| compound | symmetry | system | method | remark | result |
|---|---|---|---|---|---|
| reaction Rh(CH2CHCH2)(CO)2* + H* → Rh(CO)2* + CH3CHCH2* on Si-terminated MnP-type RhSi(011) (axes b < a < c) precovered with 12.6 H per nm² | - | slab area 1.58 × 10⁻¹⁴ cm² per cell | harmonic transition-state theory on rev-vdW-DF2 | this method missed its lab check on clean surfaces' barriers; the layer rearranges into a higher form than its reference, and a lower one may exist; the barrier may be too low, as DFT didn't follow the whole path; DFT didn't follow the whole path; may be too fast, as any rise to the separated fragments isn't counted | lg(kf/s⁻¹) at 200 °C, site-normalised, unit coverages 2.6; lg(kf/s⁻¹) at 300 °C, site-normalised, unit coverages 4.5; lg(kf/s⁻¹) at 400 °C, site-normalised, unit coverages 5.9 |
| Ta segregated to the coincidence interface between W(001) and TiN(001) | - | A = 0.80 nm² per solute, coincidence lattice of 8:9 surface meshes, azimuthal rotation 45°, TiN strained by -0.2% and -0.2% | PBEsol | the same calculation in r2SCAN missed its lab check; an idealized interface, with no sites tried inside the TiN | Rice-Wang strengthening energy per solute atom (positive = strengthening, negative = embrittling), solute remaining on the W surface -0.38 eV |
| aqueous GeH₃-SiH₃ + HF + H₃O⁺ reaction (Ge–Si cleavage, SiGe cluster model) | - | adduct-free direct pathway, 1 M etchant as a preformed complex, 3 added explicit waters | PBE0-D3(BJ)/SMD//B3LYP-D4 | this method missed its lab check | complexation free energy at 25 °C (reactant complex minus separated reactants) 28.7 kJ mol⁻¹; Gibbs energy of activation Δ‡G with respect to the separate reactants (Ge-F forms as Ge-Si breaks, transfer of 3 H, T = 25 °C) 186.5 kJ mol⁻¹; product-complex free energy at 25 °C, referenced to the free reactants 22.4 kJ mol⁻¹ |
| pristine amorphous Al₂O₃ | - | etch step CF4(g) → CF3 (on 1 Al and 1 O) + F (on 1 Al) (CF4 breaking its C-F bond), simulation box with 1.11 nm² in-plane area | r²SCAN+rVV10 | one patch of a glass that a learned potential made; charges from the smooth valence density | sum of the Bader charges of the atoms from the gas phase at the TS -0.21 e; net Bader charge on the atoms originating from the gas, with the products adsorbed -0.32 e |
| GaN | - | In-F pair (In_Ga–Fᵢ), minimum-energy configuration at every charge state | DD-r²SCAN | not checked against measurements | relaxation volume (charge state -1, electron reservoir at the VBM) 14.8 Å3; defect relaxation volume in charge state -1 at EF = E_CBM 8.8 Å3; rate of change of the formation energy with equibiaxial tensile strain in (001), charge -1, Fermi level at the top of the valence band -278 meV/%; dE_f/dε for uniaxial stress ∥ [100] (ε > 0 in tension, q = -1, EF = E_VBM, min. over orientations) -101 meV/%; strain coefficient of the formation energy (tension positive) for uniaxial loading along [100] with free lateral relaxation, most positive over orientations, charge -1, Fermi level at EV -90 meV/% |
| gaseous Co(EtCp)F⁺ | - | triplet, cation of: (ethylcyclopentadienyl)fluorocobalt | PBE0-D3(BJ)//ωB97X-D3(BJ) | a ground state's spin is unsure | singlet–triplet splitting ΔEST (singlet minus triplet, no ZPE) 0.16 eV; electronic energy of the quintet relative to the triplet 0.15 eV |
| scission of surface-bound CCHCC(O)CH₂CH₂CC into surface-bound CCCH₂CH₂CO and CCHC on Ir(100) | - | - | harmonic transition-state theory on rev-vdW-DF2 | this method missed its lab check on barriers | log10 k_fwd (s⁻¹) at 200 °C 2.8; log10 k_fwd (s⁻¹) at 300 °C 4.6; log10 k_fwd (s⁻¹) at 400 °C 6.0; log10 of the reverse rate constant in s⁻¹ at 300 °C, per site at unit coverages 6.0 |
| H-covered Si(111) | - | reaction GeCl2(g) + H* → GeHCl2* (insertion in a surface bond) at a surface Si atom, 1.15 nm² cell | transition-state theory on ωB97M-V//r²SCAN+rVV10 | not checked against measurements | log rate (base 10, s⁻¹ per free site) with the gas at 1 Torr as the initial state, at 400 °C -5.6; log rate (base 10, s⁻¹ per free site) with the gas at 1 Torr as the initial state, at 600 °C -4.0; log rate (base 10, s⁻¹ per free site) with the gas at 1 Torr as the initial state, at 800 °C -2.9; log rate (base 10, s⁻¹ per free site) with the gas at 1 Torr as the initial state, at 1000 °C -2.1; log10 k_ads→TS (k in s⁻¹) at 400 °C 3.1; log10 k_ads→TS (k in s⁻¹) at 600 °C 5.1 |
| Al₃Sc | No. 221 | randomly located hydrogen interstitial defects (H_i), c = 2.9/100 per lattice site, initialized at the position found in a DFT site search | PBEsol | the interstitials may not be on their most stable site | ΔE per interstitial when the relaxation is started instead from the site chosen by a machine-learned potential 0.05 eV |
| p(2×2) asymmetric-dimer reconstruction of clean Ge(100) | - | surface Ge atom (bonded to 3 Ge, and to C of the adsorbate; 0.4 Å below the adsorbate-free surface's top heavy atom) beside reacted GaEt3 (split into C4H10Ga (on Ge) and C2H5 (on Ge)), surface concentration Γ = 0.78 nm⁻² | r²SCAN ΔSCF on r²SCAN+rVV10 geometries | its lab check passed, but had no case like this; a 3p hole stands in for the 3d one; other products may be lower | Ge 3d5/2 core-level binding energy (CLBE, from the surface's pre-adsorption vacuum level, aligned to one measured peak) 33.78 eV; XPS chemical shift of Ge 3d5/2 from the substrate component -0.02 eV; Ge 3d5/2 initial-state shift vs. the substrate line -0.15 eV; final-state (screening) contribution to the Ge 3d5/2 binding energy shift from the substrate line 0.13 eV |
| 4H polytype SiC(11-20), adsorbed Cl coverage 14.9 nm⁻² on the initially clean surface | - | periodic surface cell, 1.07 nm² in area | r²SCAN+rVV10 | a rebuilt layer, which a real surface needn't reach | broken backbonds per supercell 12 |
| silanol-terminated SiO₂ (α-cristobalite, (101) face) with 4.9 single ≡Si–OH sites per nm² | - | C atom (in C8H19HfN2; bonded to H, N, C and Hf) of the adsorbed product of the step O-Hf(NEt2)3* → O-Hf(NEt2)(NEtCHMe)* + HNEt2 (earlier: Hf(NEt2)4 binds at O-H and loses NEt2 as HNEt2), surface concentration Γ = 0.61 nm⁻² | r²SCAN ΔSCF on r²SCAN+rVV10 geometries | not checked against measurements; the product may have lower forms | core-level C 1s binding-energy shift (relative to C bonded to 2 H, N and C in gaseous Hf(NEt2)4, a mean over 8 such atoms) -1.89 eV; initial-state part of the C 1s shift (relative to C bonded to 2 H, N and C in gaseous Hf(NEt2)4, a mean over 8 such atoms) -0.89 eV; final-state (screening) part of the C 1s shift (relative to C bonded to 2 H, N and C in gaseous Hf(NEt2)4, a mean over 8 such atoms) -1.00 eV |
| C | No. 227 | O-S pair (O_C–S_C), spin-1/2 center with charge +1, near-Cs symmetry | HSE06 | - | net spin magnetization summed over all C sites 0.89 electrons; net spin magnetization summed over all O sites 0.09 electrons; net spin magnetization summed over all S sites 0.02 electrons |
| BaF₂ | No. 225 | fluorite structure, uniaxial tension along [110], all other stress components relaxed | PBEsol | the same calculation in r2SCAN missed its lab check; in r2SCAN an instability sets in before the peak | theoretical tensile strength, taken at the first true-stress peak 8.75 GPa |
| exchange reaction RhH₂F₄(g) + SiH₄(g) → RhH₃F₃(g) + SiH₃F(g) | - | - | r²SCAN-D4//ωB97X-D3(BJ) | not checked against measurements; a species has a lower, rearranged form; a species is a high-lying quartet, not what would really form | enthalpy change from reactants to products at 298 K -238.5 kJ mol⁻¹ |
| amorphous GaZnO_x (Ga/Zn = 1/1) | - | O atom (of those within 4 Å) whose 1s level changes most at an O vacancy (charge 0) | LAK with a full core hole on r²SCAN geometries | such values missed their lab check; a learned potential made the glass; some sites include a lasting rearrangement of the glass | O K-edge XAS onset energy averaged over 32 sites (at a cross section of 0.25 Mb, broadened by 1 eV, aligned to the experimental ZnO peak) 532.17 eV; min E_onset of the O K edge (32 sites, σ_abs = 0.25 Mb, broadening 1 eV, aligned to exp. ZnO peak) 531.15 eV; O K-edge XANES onset energy (maximum across 32 sites, 0.25 Mb cross-section criterion, 1 eV broadening, energy scale aligned with the measured ZnO peak) 532.89 eV; O K-edge onset std. dev. (1σ, 32 sites) 0.41 eV; mean O K-edge absorption threshold energy over the 10 sites coordinated to 2 Ga and 1 Zn (defined at 0.25 Mb, 1 eV broadening, energy axis calibrated on the measured ZnO peak) 532.21 eV; mean O K-edge absorption threshold energy over the 6 sites coordinated to 2 Ga and 2 Zn (defined at 0.25 Mb, 1 eV broadening, energy axis calibrated on the measured ZnO peak) 532.41 eV |
| a-In–Ga–Zn–O with cation ratio In:Ga:Zn = 1:3:2 | - | Ga atom (with a share of the trapped electrons; neighbours O at 1.84, 1.89 and 1.91 Å; nearest metal In at 2.70 Å; 1.37 Å from the defect) at an O vacancy with one H 3.8 Å away (charge -1; as H on metal; the missing O was bonded to 3 Ga; the metals nearest to the vacant site are Ga at 1.4 Å, In at 2.1 Å, Zn at 2.4 Å, Ga at 3.3 Å and Ga at 3.4 Å) | HSE06 ΔSCF on r²SCAN geometries | not checked against measurements; a learned potential made the glass; metals trap two of the electrons, and in HSE06 such forms are almost never as stable as charge +1; without the cell's charged background, about 0.2 eV higher per unit of positive charge | XPS chemical shift ΔEb of the Ga 2p level relative to its mean in the defect-free film -0.64 eV |
| AlN | - | Li-O pair (Li_Al–O_N), charge +1, spin 1, about Cs symmetry, nucleus: N with 4 Al at 1.88 to 1.90 Å, 2.93 Å from the atom with the most spin, mean of 2 alike | r²SCAN on HSE06 geometries | in a test radical the isotropic part was over 25% off the all-electron value | a_iso(¹⁴N) 1.71 MHz; nitrogen-14 anisotropic hyperfine parameter (A∥ − a)/2 1.33 MHz |
| one Rh adatom at the A step of Au(111), the step with a square microfacet | - | - | r²SCAN+rVV10 | this method missed its lab check on metal adatoms; one such structure, met by chance | adsorption energy referenced to the free atom, for the incorporated or reconstructed state -4.545 eV |
| cubic Y₂O₃ | No. 206 | F-F pair (F_O–F_O), charge -1, spin 1/2, about C1 symmetry, nucleus: Y with 6 O at 2.24 to 2.37 Å, 3.74 Å from the atom with the most spin | DD-PBE0 on HSE06 geometries | hardly checked against measurements for such a metal; the orbital term is left out, and may be large; the isotropic part lacks core polarization | ⁸⁹Y isotropic hyperfine coupling constant -17.5 MHz; ⁸⁹Y dipolar hyperfine coupling constant T (A∥ = A_iso + 2T) -2.68 MHz |
| gaseous Ga(iPr) | - | name: isopropylgallium | binary-encounter-Bethe (BEB) theory on G0W0 levels//ωB97X-D3(BJ) | not checked against measurements | 8 eV total electron ionisation (EI) cross-section 0.157 Å²; 10 eV total electron ionisation (EI) cross-section 0.731 Å²; 12 eV total electron ionisation (EI) cross-section 1.25 Å²; 15 eV total electron ionisation (EI) cross-section 2.79 Å²; 20 eV total electron ionisation (EI) cross-section 5.71 Å²; 30 eV total electron ionisation (EI) cross-section 9.57 Å² |
| fluorine-on-oxygen substitutional defect in amorphous indium-gallium-zinc oxide (In:Ga:Zn molar ratio of 2:1:2) | - | in place of an O atom that was bonded to Ga at 1.78 and 1.91 Å and In at 2.15 Å, Fermi level at the bottom of the conduction band, with 1/2 F₂ and 1/2 O₂ as references | DD-PBE0 | a learned potential made the glass; not checked against measurements; one site in one model | formation energy of the defect in the +1 charge state -0.97 eV |
| amorphous InGaO_x (In/Ga = 3/1) | - | O atom (bonded to 3 In; 2.83 Å from the defect) at interstitial H (charge -1; as a hydroxyl; nearest metals Ga at 2.3 Å, In at 2.7 Å, In at 2.8 Å, In at 2.9 Å and In at 3.1 Å) | LAK on r²SCAN geometries | such values missed their lab check; a learned potential made the glass; metals trap two of the electrons, and in HSE06 such forms are almost never as stable as charge +1; includes a lasting rearrangement of the glass | ¹⁷O quadrupole coupling constant (C_Q) 5.11 MHz |
| additional N atom in a-Ta₄N | - | single cell, most stable site, neighbours Ta 2.08, 2.09, 2.11, 2.14, 2.15 Å, no ZPE | RPBE on rescaled r²SCAN geometries | not checked against measurements; a learned potential made the glass | dissolution energy per atom from gaseous N₂ at the most stable site -2.28 eV |
| atomic O adsorbed on Ru(10-15) precovered with 1.8 (Cp) per nm² | - | 1.69 nm² cell | rev-vdW-DF2 | this method missed its lab check on clean surfaces; the clean surface's cell may differ in width | ΔΔE_ads vs. clean surface (positive = weaker binding) -0.12 eV |
| MgO | - | Al-Ti pair (Al_Mg–Ti_Mg), charge +1, spin 1, about C2v symmetry, nucleus: Mg with 6 O at 2.09 to 2.30 Å, 2.98 Å from the atom with the most spin, mean of 2 alike | PBEsol on HSE06 geometries | - | magnesium-25 quadrupole coupling constant eQV_zz/h 5.52 MHz; net spin within the atom's Voronoi cell 0.016 electrons |
| InAs | - | Co interstitial (Coᵢ) | r²SCAN+rVV10 | a lower state may be missing | unpaired electron number in the q = +2 state 3; unpaired electron number in the q = +1 state 2; μ_Co in the PAW sphere at defect charge state q = +2 2.19 Bohr magnetons; μ_Co in the PAW sphere at defect charge state q = +1 1.85 Bohr magnetons |
| amorphous HfO2 on amorphous Al2O3 | - | Hf atom (bonded to 6 O at 2.05 to 2.27 Å and 1 F at 2.12 Å; bonded to the added F; 1.5 Å into the amorphous HfO2 from the interface) at an O vacancy with added F (charge +1; 0.1 Å into the amorphous Al2O3 from the interface) in a stack | PBEsol ΔSCF on HSE06 geometries | atoms' shifts narrowly missed their lab check; one small model of the interface; includes a wider rearrangement of the stack; atoms move off their sites; the frozen core made Hf's shifts 21% too large in test molecules | EB(Hf 4f, with defect) − EB(Hf 4f, same atom without defect) 0.35 eV; initial-state Hf 4f binding energy shift relative to the same atom in the defect-free structure 0.33 eV; final-state component of the Hf 4f CLS vs. the same atom in the defect-free cell 0.02 eV |
| rhombohedral LaAlO3 | R-3c | Ca on La's site next to a vacancy of O, in its lowest form at each charge | HSE06 | rough, as the host's stress is far from linear; it may have changed its form; not checked against measurements | E_form(ε_biax = -2%) − E_form(ε_biax = 0), (001) plane, q = +1, EF = EV -133 meV |
| the reaction Ru(Me-amd)2* → Ru(Me-amd)* + Me-amd* on Al/Ru-terminated RuAl(110) | - | Me-amd: N,N'-dimethylacetamidinate | harmonic transition-state theory on optB88-vdW//rev-vdW-DF2 | the same calculation in rev-vdW-DF2 missed its lab check on barriers; the barrier may be far too high, as the path may not begin at the reactant's lowest pose | log10 k_fwd (s⁻¹) at 200 °C -4.9; log10 k_fwd (s⁻¹) at 300 °C -1.6; log10 k_fwd (s⁻¹) at 400 °C 0.7; log10 of the reverse rate constant in s⁻¹ at 300 °C, per site at unit coverages -1.7 |
| reaction 5 TiCpCl3(g) + 27 SiHCl3(g) → Ti5Si3(s) + 24 SiCl4(g) + 5 CpH(g) + 11 H2(g) | - | - | r²SCAN+rVV10//rev-vdW-DF2 | this method missed its lab check, putting depositions too far uphill | electronic reaction energy ΔEr 7.51 eV; ΔG at 200 °C with each gas at 1 bar 4.83 eV; ΔG at 300 °C with each gas at 1 bar 4.36 eV; ΔG at 400 °C with each gas at 1 bar 3.90 eV |
| gas-phase addition of HF to RuOF₄ to form Ru(OH)F₅ | - | - | ωB97X-D3(BJ) | spin-contaminated | ΔS‡ (298 K, 1 bar, singlet path, vs. separated reactants) -130.6 J/(mol K); ZPE(TS) − ΣZPE(isolated reactants) for the singlet path -2.1 kJ mol⁻¹ |